Within HSE06-D3//r2SCAN+rVV10, HBr adsorbate on non-crystalline SiO2 with an areal density of 4.1 Si-CH3 groups per nm² (molecularly adsorbed at 0.69 per nm²) (remark: not checked against measurements; one small patch, and a learned potential made the glass) is found to have an adsorption energy (negative if bound) of -0.44 eV.